First-principles data

r2SCAN on r2SCAN+rVV10 geometries run on a-Al₂O₃ (7.2 OH/nm²), surface Al atom (bonded to 5 O, and to O of the adsorbate; 2.0 Å below the adsorbate-free surface's top heavy atom) beside intact adsorbed butanal, coverage 0.90 × 10¹⁴ cm⁻² (remark: one small patch, and a learned potential made the glass; the surface is metastable, as it has a lower form) finished: Bader charge of Al (ground state) = 2.52 e, Bader charge of Al (with the core hole, counting its charge) = 2.98 e